First-principles data

Within r²SCAN, In2SeS in P-3m1 is found to have a hole conductivity effective mass (directional harmonic mean) of 0.258 m₀.